Q: What does rev-vdW-DF2 on r²SCAN+rVV10 geometries give for the reaction S-S + HCl → S-Cl + H-S of one molecule with one S-S bond in vitreous GeS₂ (at one typical 2.06 Å bond, attacked S bonded to 1 S and 1 Ge, leaving S bonded to 1 S and 1 Ge at 95° to the bond) (remark: barely checked against measurements; a learned potential made the glass; other bonds change too; probably about 0.2 eV too low, to judge by coupled cluster on molecules; the highest of 2 saddles)?
A: The ETS (vs. free gas + empty glass) is 1.25 eV and the barrier to reaction from the molecule's energetically most favourable state beside the bond is 1.38 eV.

Q: What does r²SCAN+rVV10 give for the reaction Si-O + HCl → Si-Cl + H-O of one molecule with one Si-O bond in amorphous SiO₂ structure of typical density obtained via bond-switching moves (one scissile bond of 1.64 Å selected for a low-lying transition state, with 4 O around the target Si and 2 Si around the leaving O, whose other bond is at 113° to it) (remark: barely checked against measurements; the glass is a bond-switching model; probably about 0.2 eV too low, to judge by coupled cluster on molecules)?
A: The ETS (vs. free gas + empty glass) is 0.70 eV and the barrier to reaction from the molecule's energetically most favourable state beside the bond is 1.02 eV.

Task: estimate the r²SCAN on r²SCAN+rVV10 geometries result for the reaction Si-O + H2S → Si-SH + H-O of one molecule with one Si-O bond in amorphous SiOCN with 11 at.% H (Si₄₀O₄₀N₁₈C₁₀H₁₄ model) (arithmetic mean across 3 typical bonds) (remark: barely checked against measurements; the glass is a bond-switching model; probably about 0.2 eV too low, to judge by coupled cluster on molecules; at some sites the attacked bond doesn't fully break).
Answer: ETS (vs. free gas + empty glass) 2.89 eV and barrier to reaction from the molecule's energetically most favourable state beside the bond 2.53 eV

Task: estimate the r²SCAN+rVV10 result for the etch step (*Si)2(*SiH)Si(NH2) + HCl(g) → (*Si)2SiCl(NH2) + *SiH2 (HCl breaking the Si-Si dimer bond) on silicon (100) surface in the 2×1 reconstruction with one hydrogen atom at each end of every dimer (cell area 1.18 nm²) (remark: this method missed its lab check on barriers; a higher saddle may lie on the way).
Answer: relative TS energy (separated reactants = 0) 0.74 eV and reverse activation barrier 1.77 eV

Q: What does rev-vdW-DF2 on r²SCAN+rVV10 geometries give for the reaction Zn-O + CH3OH → Zn-OCH3 + H-O of one molecule with one Zn-O bond in vitreous InGaZnO₄ (one typical scissile bond of 1.99 Å, first coordination shell of the attacked Zn: 5 O, of the leaving O: 3 Zn, 1 Ga at 101°, 105° and 132° from the bond) (remark: barely checked against measurements; a learned potential made the glass; other bonds change too; probably about 0.2 eV too low, to judge by coupled cluster on molecules; the search is unsure in glasses with a metal; a higher saddle may lie on the way)?
A: The ETS (vs. free gas + empty glass) is 3.90 eV and the barrier to reaction from the molecule's energetically most favourable state beside the bond is 0.32 eV.

Q: What does PBE0-D3(BJ) on r²SCAN+rVV10 geometries give for the reaction Si-N + HCl → Si-Cl + H-N of one molecule with one Si-N bond in vitreous Si₄O₅N₂ (one scissile bond of 1.62 Å selected for a low-lying transition state, with 4 N around the target Si and 2 Si around the leaving N, whose other bond is at 142° to it) (remark: barely checked against measurements; a learned potential made the glass; probably about 0.2 eV too low, to judge by coupled cluster on molecules; the attacked bond doesn't fully break)?
A: The ETS (vs. free gas + empty glass) is -0.37 eV.

Task: estimate the rev-vdW-DF2 on r²SCAN+rVV10 geometries result for the reaction Si-C + HCl → Si-Cl + H-C of one molecule with one Si-C bond in a-SiC:H with 42 at.% H (modeled as Si₄₀C₄₄H₆₀) (lowest identified by screening such bonds) (remark: barely checked against measurements; the glass is a bond-switching model; probably about 0.2 eV too low, to judge by coupled cluster on molecules; the molecule may have easier ways to react).
Answer: ETS (vs. free gas + empty glass) 0.45 eV